First-principles data

At the BEEF-vdW on rev-vdW-DF2 geometries level, an ordered monolayer of the phosphonic acid C6H7O3P (R-PO(OH)2 → RPO3* + H2, R = phenyl) on bare (0001)-oriented cobalt surface (molecules packed at 4.76 per nm², 2 to a cell) (remark: not checked against measurements; uncertain by about 0.2 μB) shows a FM slab spin moment difference, coated minus uncoated of 0.5 μB per molecule.